crystal	system	functional	remark	transition level above valence band of amorphous In3GaZn2O8 (+4/+3) [eV]	transition level above valence band of amorphous In3GaZn2O8 (+4/+2) [eV]	transition level above valence band of amorphous In3GaZn2O8 (+2/+1) [eV]
substitutional nitrogen (N_O) near the interface in an amorphous HfO2-on-In3GaZn2O8 stack, both layers amorphous	a-HfO2 side, 0.5 Å from interface 1, local coordination 2 Hf + 1 In + 1 Zn	TASK	one site in one model; a metastable level in HSE06; includes a wider rearrangement of the stack; not converged with the cell's size; the same calculation in HSE06 missed its lab check	0.55	0.07	0.70